Calculated properties

| compound | space group | case | method | remark | net μ<sub>spin</sub> per cell [Bohr magnetons] | largest atomic spin magnetic moment [Bohr magnetons] |
|---|---|---|---|---|---|---|
| Al<sub>3</sub>As<sub>2</sub>Sb | P3m1, trigonal | neutral vacancy on the antimony sublattice (site 2 of 2), 36-atom supercell | GGA-PBE | doubtful: the moment doesn't fit the electron count, so bands are partly filled on this k-mesh | 0.875 | 0.052 |
| CaF2 | Pnma | neutral F vacancy (3-fold site), 24-atom cell | GGA-PBEsol | - | 1 | 0.035 |